ωB97M-V//ωB97X-D3(BJ) run on gas-phase dissociative electron attachment e⁻ + HfH(NMe2)3 → HfH(NMe2)2⁻ + NMe2 (remark: not checked against measurements) finished: 0 K thermochemical threshold energy = 4.28 eV
r2SCAN + SOC + a Boltzmann size-effect model run on PdSc [Pm-3m, no. 221], grain-boundary-free, perfectly rough surfaces (p = 0), orientationally averaged (remark: not checked against measurements; its bulk resistivity comes from a calculation that missed its lab check) finished: resistivity of a 5 nm wide square wire at 295 K = 26.9 uOhm cm, resistivity of a 10 nm wide square wire at 295 K = 18.4 uOhm cm, resistivity of a 20 nm wide square wire at 295 K = 14.3 uOhm cm, resistivity of a 50 nm wide square wire at 295 K = 11.9 uOhm cm
r2SCAN run on interstitially incorporated Ru in amorphous Ru46W28N26, optimized from starting points in the largest free-volume pockets, avg. over sites (remark: a learned potential made the glass) finished: Bader charge of Ru at the saddle point of the lowest-barrier hop = 0.30 e, Ru Bader volume in the transition state for the lowest-barrier migration hop = 15.2 Å^3, Ru magnetic moment at the saddle point of the easiest hop = 0.0 μ_B, d_min(Ru–X), X = any atom, at the lowest-energy-barrier saddle point = 1.98 Å
r2SCAN+rVV10 run on 4H-SiC(0001), with one OH on each top Si atom, etch step (*C)3Si(OH) + HF(g) + HF(g) → (*C)3SiF + HF(g) + H2O(g) (HF replacing OH, with a second HF as the proton's relay), 0.98 nm² cell (remark: not checked against measurements; on the hexagonally stacked one of this polytype's two terraces) finished: co-adsorption energy of both molecules before reaction (negative if bound) = -1.10 eV, reaction energy from the separated reactants to the separated products = -0.18 eV, ΔE_rxn (separated reactants → adsorbed products, before desorption) = -1.28 eV, desorption energy of the two gaseous products together = 1.10 eV
HSE06 run on Al atom adsorbed on the surface of a freestanding 1T-PtSe2 monolayer (remark: the same atoms are lower as another defect; such sites, shapes and spins missed their lab check) finished: height of the Al atom above the outermost atomic plane (q = +1) = 1.82 Å, Q_B(Al) at q = +1 = 0.88 e, spin magnetic moment per supercell, charge state 0 = 1 μ_B, shortest Al–Se bond length, charge state 0 = 2.31 Å, height of the Al atom above the outermost atomic plane (q = 0) = 0.19 Å, Q_B(Al) at q = 0 = 2.17 e
LAK on r2SCAN geometries run on amorphous InGaZnO4 with a low mass density of 5.53 g cm⁻³, Ga atom (bonded to 4 O; 2.95 Å from the defect) at interstitial H (charge +1; as a hydroxyl; nearest metals In at 2.7 Å, In at 2.7 Å, Ga at 2.9 Å, In at 3.6 Å and Ga at 4.0 Å) (remark: such values missed their lab check; a learned potential made the glass) finished: NQCC C_Q for Ga-71 = 16.0 MHz
r2SCAN ΔSCF on r2SCAN+rVV10 geometries run on bare cubic TaN(100), distorted, C atom (bonded to 3 H and N; one of 4 alike) of intact adsorbed SiMe2(NMe2)2, coverage 0.65 per nm² (remark: its lab check passed, but had no case like this; the thin slab distorts; the surface is metastable, as it has a lower form; partly dissociated, with a bond stretched by over 18%; the slab is probably too thin, so it may be 0.4 eV off; the hole is probably overscreened in this small cell) finished: C 1s BE (vs. E_F, one-point calibration to experiment) = 286.32 eV
transition-state theory on r2SCAN-D4//PBE0-D3(BJ) run on gas-phase reaction SnH3(OMe) → SnH4 + HCHO (remark: not checked against measurements) finished: log10[k∞(200 °C)/s⁻¹] = -10.8, log10[k∞(300 °C)/s⁻¹] = -6.7, log10[k∞(400 °C)/s⁻¹] = -3.7